formula	symmetry	system	method	remark	result
gas-phase dissociation ZnH(tBu) → ZnH + tBu	-	-	r²SCAN-D4//ωB97X-D3(BJ)	not checked against measurements	bond dissociation energy at 0 K 2.25 eV
polar orthorhombic (Pca21) Hf0.5Zr0.5O2 with Y on 18.8% of the cation sites and compensating vacancies on 4.69% of the O sites	-	stress-free, one quasi-random Hf13Zr13Y6O61 cell, single domain, axis 1 the long one and 3 along the polarization as counted from fluorite	GGA-PBEsol	not checked against measurements; the polar phase is strongly distorted; a more distorted form of the stress-free polar phase is lower; functionals disagree widely	piezoelectric constant e33 -0.60 C/m²
the gas-phase dissociative ionization e⁻ + SiH(SH) → SiH + SH⁺ + 2 e⁻	-	-	PBE0-D3(BJ)//ωB97X-D3(BJ)	not checked against measurements	thermochemical threshold energy at 0 K 14.17 eV
bare Mo(110)	-	reaction SiMe3(OMe) → SiMe3* + OMe* (SiMe3(OMe) = methoxytrimethylsilane), 1.12 nm² cell	r²SCAN+rVV10	-	Si-O distance at the transition state (a bond that the reaction breaks) 1.78 Å; lower bound on the transition state's imaginary frequency 109 cm-1
polar HfO2 (Pca2_1, No. 29) with 12.5% La occupancy of the cation positions, the dopants grouped on adjoining sites and 3.12% of the O positions left empty to compensate	-	no applied stress, Hf28La4O62 model cell, single-domain crystal, axis convention: 1 the longest axis, 3 parallel to P on the fluorite-referenced branch	r²SCAN	not checked against measurements; the polar phase is strongly distorted	piezoelectric constant e31 -0.81 C/m²; piezoelectric constant e32 -1.03 C/m²; piezoelectric constant e15 0.29 C/m²; piezoelectric constant e24 1.24 C/m²
elementary step *IrF → *Ir + *F on Ir(211)	-	-	optB88-vdW//rev-vdW-DF2	this method puts whole depositions too far uphill	reaction energy (each species adsorbed separately) 0.38 eV
bare MgO(100)	-	C atom (in CHO2; bonded to H and 2 O) of reacted HCOOH (split into CHO2 (on Mg) and H (on O)), coverage 0.71 per nm²	r²SCAN ΔSCF on r²SCAN+rVV10 geometries	not checked against measurements; other products may be lower	initial-state part of the C 1s shift (relative to C bonded to H and 2 O in gaseous HCOOH) -1.14 eV
amorphous In-Ga oxide (In:Ga = 1:5)	-	O atom (bonded to 3 Ga; 2.62 Å from the defect) at an O vacancy holding two H (charge 0; as two H on metals; the missing O was bonded to 3 Ga; nearest metals Ga at 2.0 Å, Ga at 2.0 Å, Ga at 2.5 Å, Ga at 3.2 Å and Ga at 3.6 Å)	r²SCAN	not checked against measurements; a learned potential made the glass; with the core hole its sign may differ	initial-state O 1s binding-energy shift (relative to its element's mean in the defect-free film) -0.90 eV; initial-state O 1s binding-energy shift (relative to the same atom without the defect) -0.19 eV
PF2 on CsCl-type RuSi(110) terminated by both Ru and Si	-	-	r²SCAN+rVV10//rev-vdW-DF2	the same calculation in rev-vdW-DF2 missed its lab check	formation energy (against HF(g), PH3(g) and H2(g)) -2.28 eV
Cu2O(100) with 5.6 bridging OH per nm² (a model of copper's native oxide)	-	butanethiol adsorbed, 1.43 nm² cell, gas at 10 Pa	transition-state theory on rev-vdW-DF2//r²SCAN+rVV10	not checked against measurements	log10 of the equilibrium fractional coverage by the intact molecule, ignoring reactions (250 °C) -7.5
V_O with 2 added Cl near the a-SiO2/a-InGaZnO4 interface	-	d_int = 0.8 Å (in a-InGaZnO4, from interface #1)	HSE	one site in one model; shallow levels aren't counted; includes a wider rearrangement of the stack; its depth differs with its charge	stable charge with the Fermi level at the VBM of amorphous InGaZnO4 2 e; stable charge with the Fermi level at the CBM of amorphous InGaZnO4 0.00 e
wurtzite AlN doped with 16.7% In on the cation sites	-	(0001) epitaxial film, 0% biaxial strain, alloy modeled by one Al40In8N48 SQS	LDA	not checked against measurements	lattice constant a 3.153 Å; lattice constant c 5.073 Å
AlH2I(ads) → AlH2(ads) + I(ads) on Al-terminated γ-TiAl(110)	-	-	r²SCAN+rVV10//rev-vdW-DF2	this method puts whole depositions too far uphill; a bond is so stretched that an adsorbate may be little more than its pieces; the slab's lower magnetic state isn't used	reaction energy (each species adsorbed separately) 0.41 eV
pristine Al(111)	-	B atom (bonded to 3 Cl, and to Al of the surface) of intact adsorbed BCl3, adsorbate coverage of 0.91 per nm²	r²SCAN ΔSCF on r²SCAN+rVV10 geometries	its lab check passed, but had no case like this	core-level B 1s binding energy (from the Fermi level, calibrated to one measured line) 191.04 eV
ScF3(100) at its fivefold site	-	reaction Sc* + F* + Al(CH3)3(g) → Sc(CH3)* + AlF(CH3)2(g) at a top Sc atom (originally bonded to 5 F), 1.62 nm² cell	rev-vdW-DF2//r²SCAN+rVV10	not checked against measurements; a state may be metastable	reaction energy of the ligand's uptake 0.84 eV
pristine Ru(0001)	-	Al atom (in CH3Al; bonded to C, and to 3 Ru of the surface) of reacted AlMe3 (split into CH3Al (on Ru) and 2 × CH3 (on Ru)), adsorbate coverage of 0.99 per nm²	PBEsol ΔSCF on r²SCAN+rVV10 geometries	its lab check passed, but had no case like this; its calibration, in a metal, may not carry over; other products may be lower	core-level Al 2p3/2 binding energy (from the Fermi level, calibrated to one measured line) 72.28 eV
CrB-type vanadium monoboride	-	-	RPBE	not checked against measurements	ballistic conductance per area (across the (111) plane) 0.543 ×10¹⁵ S/m²; ballistic conductance per area (mean over all planes) 0.563 ×10¹⁵ S/m²
reaction N(CH3)2* + NH3* → HN(CH3)2* + NH2* on Mo/N-terminated β-Mo2N(001)	-	-	rev-vdW-DF2	not checked against measurements; the program warned about an electronic state	reaction energy (each species adsorbed separately) -0.19 eV
O interstitial in an amorphous Ga-Zn mixed oxide (Ga:Zn = 2:1 by moles of metal)	-	site hosting a peroxo group at defect charge 0, each O bound to two Ga (2.06, 2.22 Å for one and 1.95, 2.08 Å for the other), Fermi level at the bottom of the conduction band, with respect to 1/2 O2	HISS	a learned potential made the glass; not checked against measurements, and a related check on crystals missed; one site in one model	formation energy (charge 0) 1.38 eV; formation energy (charge -2) -2.36 eV
gas-phase dissociation Ni(CO)2(NCMe) → Ni(CO)2 + MeCN	-	NCMe: acetonitrile	PBE0-D3(BJ)//ωB97X-D3(BJ)	not checked against measurements	bond dissociation energy at 0 K 1.01 eV
the aqueous oxidation of the Ge-Te bond of GeH2(OH)-TeGeH3 (a cluster model of GeTe) by Br2	-	3 further explicit waters, etchant at 1 mol/L, an alternative to the lowest path found, multistep oxidation	ωB97M-V/SMD//B3LYP-D4	this method missed its lab check; rough, as a constrained structure stands in for a saddle	Gibbs energy barrier at 25 °C (largest rise from the reactants or any minimum reached first) 42.5 kJ/mol
non-crystalline In–Ga–Zn oxide with [In]:[Ga]:[Zn] = 2:1:1	-	Ga atom (bonded to 4 O at 1.81 to 1.89 Å), quenched structure 6, no defects	LAK on r²SCAN geometries	such values missed their lab check; a learned potential made the glass	quadrupole coupling C_Q of ⁷¹Ga 20.7 MHz
rhombohedral bismuth(III) telluride	-	Cl-for-Te substitution (ClTe), Wyckoff site 3a, coordination number 6 with Bi ligands, mean distance 3.27 Å, optimal growth conditions for this dopant, elemental-referenced chemical potentials -1.7 eV (Cl) and -0.45 eV (Te)	r²SCAN+rVV10 with HSE06 band edges	not checked against measurements	formation energy with Fermi level at valence band top (charge +1) -0.33 eV; formation energy with Fermi level at valence band top (charge -1) 1.67 eV; formation energy with Fermi level in mid gap 0.09 eV
gaseous Sb(OH)3	-	name: trihydroxoantimony	ωB97X-D3(BJ)	-	shortest Sb-O distance (center to ligand) 1.944 Å; longest Sb-O distance (center to ligand) 1.959 Å; smallest O-Sb-O angle 89 degrees; largest O-Sb-O angle 100 degrees
monoclinic arsenic(III) selenide	-	Si-for-Se substitution (SiSe), 4e site, 2-fold As coordination, ⟨d⟩ = 2.43 Å	r²SCAN+rVV10 with HSE06 band edges	a charge may not be stable; such peaks were too low in GaN	emission peak if radiative (hole capture at charge -1) 0.52 eV
S/NiAl(100) (CsCl type, Al termination, 1 adatom/cell)	-	A = 131 Å² per surface cell	r²SCAN	-	mean Al-S bond length between added atoms and the substrate 2.53 Å
non-crystalline InGaZnO4	-	O atom (neighbours Ga at 1.81 Å (which has 4 O), Zn at 1.96 Å (4 O), In at 2.00 Å (4 O); 2.56 Å from the defect) at an O vacancy (charge +2; the missing O was bonded to 2 In and 1 Zn; nearest metals In at 2.0 Å, In at 2.1 Å, Zn at 2.8 Å, Zn at 3.5 Å and Ga at 3.6 Å)	r²SCAN	not checked against measurements; a learned potential made the glass; includes a lasting rearrangement of the glass; without the cell's charged background, about 0.2 eV higher per unit of positive charge; with the core hole its sign may differ	initial-state O 1s binding-energy shift (relative to its element's mean in the defect-free film) 0.13 eV; initial-state O 1s binding-energy shift (relative to the same atom without the defect) 0.65 eV
the gas-phase reaction W(NtBu)2Et2 → W(NtBu)2Et + Et	-	-	PBE0-D3(BJ)	-	W-C distance to the leaving ligand in the reactant 2.124 Å; total Wiberg-Mayer bond order to the leaving ligand 0.81; relaxed force constant of the bond that breaks 225 N/m; Bader charge on the leaving ligand in the reactant -0.41 e; electronic dissociation energy to unrelaxed fragments 357 kJ/mol
β-Sn (701)[010] symmetric tilt grain boundary	-	-	r²SCAN	this method missed its lab check; r2SCAN puts another bulk phase lower; may depend on the cell's size; the boundary is a wide layer; sensitive to the k-points	grain boundary energy 0.223 J/m²; excess volume per area 0.14 Å
amorphous Ta2O5 surface with an OH density of 4.7 nm⁻²	-	reaction O-H* + MoO2Cl2 → O-MoOCl2(OH)* at a full inhibitor layer of aniline (bound by aniline + OH* → C6H6N* + H2O; 3.9 per nm²), less one molecule per cell,, slab cell with a surface area of 1.27 nm²	HSE06-D3(BJ)//r²SCAN+rVV10	not checked against measurements; one patch of a glass that a learned potential made; the slab has a lower form	reaction energy (from the separated reactants to the adsorbed products) -0.88 eV
gaseous Ti(MeCp)F3	-	name: trifluoro(methylcyclopentadienyl)titanium	ωB97M-V//ωB97X-D3(BJ)	-	C 2p share of the orbital emptied by vertical ionization 77 %; Ti 3d share of the orbital emptied by vertical ionization 11 %; F 2p share of the orbital emptied by vertical ionization 6 %; H 1s share of the orbital emptied by vertical ionization 4 %; root-mean-square radius of the orbital emptied by vertical ionization 1.9 Å
monoclinic HZO	Pc	Ti-for-Hf substitution (TiHf), polar orthorhombic phase, Hf and Zr in alternate (001) planes, charge +1, spin 1/2, about C1 symmetry, nucleus: Hf with 7 O at 2.09 to 2.24 Å, 2.13 Å from the atom with the most spin	DD-PBE0 on HSE06 geometries	a lower, rearranged state exists	net spin on the atom (in its Voronoi cell) -0.007 electrons